PBE gives the LaRh (210) surface (#221) a surface energy σ of 0.88 J/m^2.

r2SCAN+rVV10 predicts that the NaTl2F4 (001) surface (#12) has a surface energy σ of 0.41 J/m^2.

r2SCAN+rVV10 gives the ThCr2Si2-type BaCu2S2 (103) surface a surface energy σ of 0.63 J/m^2.

r2SCAN+rVV10 gives the (110) surface of RbBaPt4 (F-43m) a surface energy σ of 1.27 J/m^2.

r²SCAN predicts that the scandium oxide fluoride (110) surface (#70) has a surface energy σ of 0.72 J/m^2.

r²SCAN predicts that the Ba2PdSb (211) surface (#225) has a surface energy σ of 0.29 J/m^2.

PBE gives the (110) surface of PdCu7 (Im-3m) a surface energy σ of 1.30 J/m^2.

r²SCAN predicts that the LaCuZnAs2 (11-20) surface (#156) has a surface energy σ of 0.78 J/m^2.

r²SCAN gives the (10-12) surface of Zr5CuSn3 (P63/mcm) a surface energy σ of 1.63 J/m^2.

r²SCAN predicts that the Cu3Ga4Al (0001) surface (#166) has a surface energy σ of 1.06 J/m^2.

PBE gives the CeIr3 (221) surface (#221) a surface energy σ of 1.72 J/m^2.

PBE predicts that the Y2Hf2HO (102) surface (#115) has a surface energy σ of 1.03 J/m^2.

PBE predicts that the (111) surface of ZrCu2Cd (Fm-3m) has a surface energy σ of 1.52 J/m^2.

r2SCAN+rVV10 predicts that the CaMo2N3 (0001) surface (#160) has a surface energy σ of 1.66 J/m^2.

r2SCAN+rVV10 gives the (10-12) surface of Cu2Sn (P63/mmc) (remark: perhaps lowered by a distortion) a surface energy σ of 0.26 J/m^2.

r2SCAN+rVV10 gives the CuZn3Po4 (111) surface (#215) a surface energy σ of 0.54 J/m^2.

PBE predicts that the AuPb2 (110) surface (#140) has a surface energy σ of 0.37 J/m^2.

r²SCAN gives the (10-11) surface of ZnSc2Ga2O7 (R3m) a surface energy σ of 1.30 J/m^2.

PBE predicts that the Ni2Ir3Pt2Be2 (001) surface (#139) has a surface energy σ of 1.69 J/m^2.

r²SCAN predicts that the (131) surface of CrB-type VB (Cmcm) has a surface energy σ of 3.92 J/m^2.

r²SCAN gives the PrNiSi (101) surface (#109) (non-spin-polarized) a surface energy σ of 1.44 J/m^2.

r²SCAN predicts that the YPd2Si (201) surface (#62) has a surface energy σ of 1.45 J/m^2.

r2SCAN+rVV10 predicts that the (110) surface of YAu (Cmcm) has a surface energy σ of 1.39 J/m^2.

r2SCAN+rVV10 predicts that the ThCu2Ge2 (103) surface (#139) has a surface energy σ of 1.15 J/m^2.

r2SCAN+rVV10 gives the (110) surface of Zr5Te4 (I4/m) a surface energy σ of 0.68 J/m^2.

PBE gives the LiLaGe (10-10) surface (#189) a surface energy σ of 0.99 J/m^2.

r²SCAN predicts that the Na2MgF4 (001) surface (#139) has a surface energy σ of 0.47 J/m^2.

r2SCAN+rVV10 predicts that the (01-12) surface of Ba3PdO (R-3c) (remark: perhaps lowered by a distortion) has a surface energy σ of 0.52 J/m^2.

r²SCAN predicts that the LaAuSn (20-23) surface (#186) has a surface energy σ of 1.03 J/m^2.

r²SCAN predicts that the (10-10) surface of MgMoN2 (P63/mmc) has a surface energy σ of 2.64 J/m^2.

r2SCAN+D4 gives the (111) surface of LaSF (P4/nmm) a surface energy σ of 0.83 J/m^2.

PBE predicts that the (211) surface of AuBe (Pm-3m) has a surface energy σ of 1.01 J/m^2.